| compound | case | theory | remark | result |
|---|---|---|---|---|
| clean TiN(100) surface | reaction MoCl5 → MoCl4* + Cl* at a full inhibitor layer of benzenethiol (bound by PhSH → C6H5S* + ½ H2; 2.8 per nm²), 1.78 nm² periodic slab, gas held at 10 Pa | transition-state theory on rev-vdW-DF2//r2SCAN+rVV10 | not checked against measurements; a lower path may exist; from a constrained structure, not a true saddle; the inhibitors move aside, over an unknown barrier; the rate leaves out the wait in a deeper state, so may be far too fast; the top may be a constrained point on the way into the layer; with estimated vibrations | Arrhenius activation energy of the reaction from the adsorbed state (400 °C) 2.04 eV; log10 of the rate constant of the reaction from the adsorbed state in s⁻¹ (400 °C) -0.7; log10 of the reverse rate constant in s⁻¹ (400 °C) -1.0; log10 of the reaction probability per collision (400 °C) -2.3 |
| amorphous SiO2 with 4.1 OH per nm² | reaction O-H* + Co(iPr-amd)2 → O-Co(iPr-amd)* + HiPr-amd (Co(iPr-amd)2 = bis(N,N'-diisopropylacetamidinato)cobalt), 1.45 nm² cell, gas at 10 Pa | transition-state theory on r2SCAN+rVV10 | this method missed its lab check on sticking probabilities; from a constrained structure, not a true saddle; one patch of a glass that a learned potential made; the slab has a lower form; with estimated vibrations | Arrhenius activation energy of the reaction from the adsorbed state (250 °C) 0.50 eV; log10 of the prefactor of the reaction from the adsorbed state in s⁻¹ (250 °C) 9.3; log10 of the rate constant of the reaction from the adsorbed state in s⁻¹ (250 °C) 4.5; log10 of the reaction probability per collision (250 °C) -3.1 |
| hydroxylated monoclinic HfO2(-111), with 2.3 terminal OH and 2.3 bridging OH per nm² | reaction O-[C3H9Si]* + MoO2Cl2 → O-MoO2Cl* + [C3H9Si]Cl at a full inhibitor layer of (dimethylamino)trimethylsilane (bound by SiMe3(NMe2) + H* → SiC3H9* + C2H7N; 3.1 per nm²), 1.31 nm² cell, gas at 10 Pa | transition-state theory on r2SCAN+rVV10 | not checked against measurements; an unconfirmed saddle; with estimated vibrations | Arrhenius activation energy of the reaction from the adsorbed state (400 °C) 0.82 eV; log10 of the prefactor of the reaction from the adsorbed state in s⁻¹ (400 °C) 10.8; log10 of the rate constant of the reaction from the adsorbed state in s⁻¹ (400 °C) 4.7; log10 of the reverse rate constant in s⁻¹ (400 °C) 0.7; log10 of the reaction probability per collision (400 °C) -9.9 |
| bare Ru(0001) | reaction Ru(tmm)(CO)3 → C7H5O3Ru* + H* (by C-H scission; Ru(tmm)(CO)3 = tricarbonyl(trimethylenemethane)ruthenium) at a full inhibitor layer of butyltrihydroxysilane (bound by Si(nBu)(OH)3 → SiC4H11O3* + ½ H2; 5.1 per nm²), 1.57 nm² cell, gas at 10 Pa | transition-state theory on optB88-vdW//r2SCAN+rVV10 | not checked against measurements; from a constrained structure, not a true saddle; the inhibitors move aside, over an unknown barrier; with estimated vibrations | Arrhenius activation energy of the reaction from the adsorbed state (250 °C) 4.22 eV; log10 of the rate constant of the reaction from the adsorbed state in s⁻¹ (250 °C) -28.2; log10 of the reaction probability per collision (250 °C) -41.6 |
| clean (110) facet of W | reaction Hf(NMe2)4 → C8H23HfN4* + H* (by C-H scission; Hf(NMe2)4 = tetrakis(dimethylamido)hafnium) at a full inhibitor layer of phenylphosphonic acid (bound by PhPO3H2 → PC6H6O3* + ½ H2; 2.0 per nm²), less one molecule per cell,, 1.48 nm² periodic slab, gas held at 10 Pa | transition-state theory on r2SCAN+rVV10 | not checked against measurements; with estimated vibrations | Arrhenius activation energy of the reaction from the adsorbed state (250 °C) 0.31 eV; log10 of the prefactor of the reaction from the adsorbed state in s⁻¹ (250 °C) 13.1; log10 of the rate constant of the reaction from the adsorbed state in s⁻¹ (250 °C) 10.1; log10 of the reverse rate constant in s⁻¹ (250 °C) 6.3; log10 of the reaction probability per collision (250 °C) 0.0 |
| bare Cu(111) | reaction [C4H7O2]* + Ru(tmm)(CO)3 → [C4H7O2]Ru(tmm)(CO)2* + CO (Ru(tmm)(CO)3 = tricarbonyl(trimethylenemethane)ruthenium) at a full inhibitor layer of butanoic acid (bound by nPrCOOH → C4H7O2* + ½ H2; 6.1 per nm²), less one molecule per cell,, 1.48 nm² cell, gas at 10 Pa | transition-state theory on rev-vdW-DF2//r2SCAN+rVV10 | not checked against measurements; an unconfirmed saddle; with estimated vibrations | Arrhenius activation energy of the reaction from the adsorbed state (250 °C) 2.43 eV; log10 of the rate constant of the reaction from the adsorbed state in s⁻¹ (250 °C) -10.9; log10 of the reverse rate constant in s⁻¹ (250 °C) 6.1; log10 of the reaction probability per collision (250 °C) -26.4 |
| hydroxylated monoclinic ZrO2(-111), with 4.5 bridging OH per nm² | reaction [C2H5O]* + MoCl5 → Cl* + [C2H5O]MoCl4 at a full inhibitor layer of ethanol (bound by EtOH + OH* → C2H5O* + H2O; 4.5 per nm²), 1.33 nm² cell, gas at 10 Pa | transition-state theory on rev-vdW-DF2//r2SCAN+rVV10 | not checked against measurements; from a constrained structure, not a true saddle; the top may be a constrained point on the way into the layer; with estimated vibrations | Arrhenius activation energy of the reaction from the adsorbed state (400 °C) 0.23 eV; log10 of the rate constant of the reaction from the adsorbed state in s⁻¹ (400 °C) 10.3; log10 of the reaction probability per collision (400 °C) -3.3 |
| fluorine-functionalized amorphous Al2O3 at a coverage of 7.2 F/nm² | reaction F* + HfCl4 → Cl* + HfFCl3 at a full inhibitor layer of (dimethylamino)trimethylsilane (bound by SiMe3(NMe2) → SiMe3(NMe2)*; 0.9 per nm²), 1.11 nm² periodic slab, gas held at 10 Pa | transition-state theory on HSE06-D3(BJ)//r2SCAN+rVV10 | not checked against measurements; from a constrained structure, not a true saddle; one patch of a glass that a learned potential made; the slab has a lower form; with estimated vibrations | Arrhenius activation energy of the reaction from the adsorbed state (250 °C) 0.68 eV; log10 of the rate constant of the reaction from the adsorbed state in s⁻¹ (250 °C) 6.5; log10 of the reverse rate constant in s⁻¹ (250 °C) 6.5; log10 of the reaction probability per collision (250 °C) 0.0 |
| a-MoO3 with 4.1 OH/nm² (Mo native oxide model) | reaction O-H* + Hf(NMe2)4 → O-Hf(NMe2)3* + HNMe2 (Hf(NMe2)4 = tetrakis(dimethylamido)hafnium) at a full inhibitor layer of bis(dimethylamino)dimethylsilane (bound by SiMe2(NMe2)2 + H* → SiC4H12N* + C2H7N; 2.0 per nm²), less one molecule per cell,, 1.46 nm² periodic slab, gas held at 10 Pa | transition-state theory on rev-vdW-DF2//r2SCAN+rVV10 | not checked against measurements; from a constrained structure, not a true saddle; its electronic state is in doubt; one patch of a glass that a learned potential made; with estimated vibrations | Arrhenius activation energy of the reaction from the adsorbed state (250 °C) 0.33 eV; log10 of the rate constant of the reaction from the adsorbed state in s⁻¹ (250 °C) 10.4; log10 of the reverse rate constant in s⁻¹ (250 °C) 1.6; log10 of the reaction probability per collision (250 °C) 0.0 |
| clean (110) facet of Mo | reaction Ta(NtBu)(NMe2)3 → C10H26N4Ta* + H* (by C-H scission; Ta(NtBu)(NMe2)3 = (tert-butylimido)tris(dimethylamido)tantalum) at a full inhibitor layer of butanethiol (bound by BuSH → C4H9S* + ½ H2; 5.9 per nm²), 1.54 nm² periodic slab, gas held at 10 Pa | transition-state theory on rev-vdW-DF2//r2SCAN+rVV10 | not checked against measurements; from a constrained structure, not a true saddle; the inhibitors move aside, over an unknown barrier; with estimated vibrations | Arrhenius activation energy of the reaction from the adsorbed state (250 °C) 6.60 eV; log10 of the rate constant of the reaction from the adsorbed state in s⁻¹ (250 °C) -53.9; log10 of the reaction probability per collision (250 °C) -69.5 |